Simulation summary

compound	space group	system	functional	result
GdPt$_{2}$Ge$_{2}$	P4/nmm, No. 129	neutral platinum-site vacancy (4-fold site), 30-atom supercell	DFT (r2SCAN)	near-Fermi-level density of states (DOS, window half-width ≈ 0.4 eV) 0.466 states/eV per atom; spin polarisation in the vicinity of the Fermi level -3.62 %; total spin magnetic moment of the cell 43.42 μB; highest spin magnetic moment among all atomic sites 6.827 μB
Zr3Si3N8	R3	-	DFT (r2SCAN)	lattice parameter a 9.242 Å; lattice constant c 6.717 Å